Calculated properties

Calculations on Fe(Ge) in diamond-cubic Ge (space group Fd-3m) (at the measured lattice, charge -2, spin 2, about D2d symmetry, nucleus: Ge with 4 Ge at 2.44 to 2.45 Å, 7.99 Å from the atom with the most spin, mean of 4 alike) with DD-PBE0 on HSE06 geometries (remark: the isotropic part lacks core polarization) yield an isotropic ⁷³Ge hyperfine coupling a of -1.11 MHz and an axial ⁷³Ge hyperfine coupling b (A∥ = a + 2b) of -0.05 MHz.